Simulation summary

Formula; Space group; System; Functional; a-axis length [Å]; c [Å]; ρ_calc [g cm⁻³]; Mean nearest-neighbor separation [Å]; Minimum first-shell coordination distance d_min of Sn [Å]; d_max from Sn to its first coordination shell [Å]; measured
Bi4SnTe7; P-3m1, no. 164; +3.6% biaxial strain in the (0001) plane; rev-vdW-DF2; 4.598; 23.14; 7.240; 3.160; 3.208; 3.208; unstrained Bi4SnTe7 (trigonal, P-3m1): a = 4.392 Å